Simulation summary

When La5Co2Cu5 in C2/m is calculated with r2SCAN, the ωp is 1.97 eV, the RMS Fermi velocity is 1.99 ×10⁵ m/s, the ρλ is 28.0 ×10⁻¹⁶ Ω m², the minimum plasma energy ħω_p is 1.73 eV, the maximum plasma energy ħω_p is 2.11 eV and the product of bulk resistivity and mean free path (ρ0λ) along the optimal axis is 25.2 ×10⁻¹⁶ Ω m².

When YbNbF7 in P21/m is calculated with r2SCAN, the calculated VBM–CBM gap is 0.0 eV.

When orthorhombic CdC10N2H8I2 in #65 is calculated with r2SCAN+rVV10, the minimum H–C interatomic distance is 1.08 Å, the minimum N–C interatomic distance is 1.34 Å, the closest C–C contact distance is 1.38 Å, the minimum N–Cd interatomic distance is 2.35 Å and the minimum Cd–I interatomic distance is 2.99 Å.

When orthorhombic TmLuS2Br2 in #25 is calculated with HSE06 (remark: 4f levels left out), the calculated VBM–CBM gap is 3.8 eV.

We ran r2SCAN on tetragonal La2Sc2Si2C in #139 and found that its 5d-projected electron count per La site in the occupied bands is 2.0, its 4f-projected electron count per La site in the occupied bands is 0.1, its centre of gravity of the occupied La 4f states with respect to the Fermi energy is -1.58 eV, its 3d-projected electron count per Sc site in the occupied bands is 1.7, its 3p-projected electron count per Si site in the occupied bands is 3.2 and its centre of gravity of the occupied Si 3p states with respect to the Fermi energy is -1.71 eV.

When tetragonal Ni2RhPtSi2 in #99 is calculated with r2SCAN, the N_3d(EF) of Ni in states/(eV·Ni atom) is 0.48, the N_4d(EF) of Rh in states/(eV·Rh atom) is 0.42, the N_5d(EF) of Pt in states/(eV·Pt atom) is 0.13 and the N_3p(EF) of Si in states/(eV·Si atom) is 0.20.

When HfNi2Pt in Cmcm is calculated with r2SCAN, the avg. Bader charge (Hf) is 1.78 e, the avg. Bader charge (Ni) is -0.28 e and the avg. Bader charge (Pt) is -1.22 e.

We ran r2SCAN on rhombohedral Ta2Be17 in #166 and found that its reflectivity (450 nm) is 50 %, its reflectivity (550 nm) is 48 %, its reflectivity (633 nm) is 50 % and its reflectivity (650 nm) is 51 %.

We ran r2SCAN+SOC on Bi2GeS4 in Pnma and found that its valence-band spin splitting is 0.00 meV, its spin-splitting coefficient αVB is 0.00 eV Å, its conduction-band spin splitting is 0.00 meV and its conduction band spin splitting parameter αc is 0.00 eV Å.

We ran r2SCAN on Fe2NiIr in I4/mmm and found that its unscreened Drude plasma frequency ħω_p is 4.26 eV, its smallest eigenvalue of the unscreened plasma frequency tensor is 3.41 eV, its lowest-energy plasmon is 23.95 eV, its opaque-surface solar absorptance α_sol is 35 %, its luminous transmittance of a 10 nm thick film is 9 % and its width of the energy range where the principal components of Re ε differ in sign is 0.00 eV.

When trigonal CsCo4Cl8 in #143 is calculated with HSE06, the calculated VBM–CBM gap is 0.6 eV.

When monoclinic Li2CaAt4 in #12 is calculated with r2SCAN+rVV10, the effective hole mass along a direction tilted 2° from the c axis is 0.80 mₑ, the effective hole mass along a direction tilted 2° from the normal to the b–c plane is 1.8 mₑ and the mh* (∥ b) is 2.0 mₑ.

We ran r2SCAN on monoclinic Ca3B2S6 in #15 and found that its shear elastic modulus is 22.1 GPa, its Young's modulus is 57.0 GPa, its Poisson ratio is 0.29, its mass density is 2.44 g/cm3, its bulk modulus under hydrostatic loading is 44.5 GPa and its universal anisotropy index A^U is 1.1.

We ran HSE06 on triclinic SbBO3 in #2 and found that its calculated VBM–CBM gap is 4.0 eV.

We ran r2SCAN on tetragonal ZrMnCoSi2 in #119 and found that its EFG tensor eigenvalue Vzz for Si is 1.00 ×10²¹ V/m² and its ηQ(Si) is 0.86.

When cubic Mn2FeGa in #225 is calculated with r2SCAN, the shear elastic modulus is 60.0 GPa, the Young's modulus is 152 GPa, the Poisson ratio is 0.27, the mass density is 7.39 g/cm3, the bulk modulus under hydrostatic loading is 110 GPa and the universal anisotropy index A^U is 4.8.